Simulation summary

PET-OMat-S (machine-learned potential) gives Se substituting for Zn in chalcopyrite ZnGeP2 (space group I-42d) (1 in 8) a substitution energy of 2.8 eV.
HSE predicts that AlIn3Ge4O14 (space group R-3m) has a volumetric mass density of 6.610 g cm⁻³, a ⟨d_NN⟩ of 1.908 Å, an a-axis length of 6.805 Å, a lattice parameter c of 16.65 Å, an average nearest-neighbor distance around In (CN = 2) of 2.167 Å and an average nearest-neighbor distance around Al (CN = 2) of 1.859 Å.